{"formula": "Ga2GeSe", "sg": "No. 122", "case": "substitutional N impurity at the Se site, under the most favorable growth conditions for the defect", "xc": "r²SCAN with HSE06 band edges", "formation energy at the VBM for charge state 0 [eV]": 2.19, "formation energy at the VBM for charge state -1 [eV]": 2.23}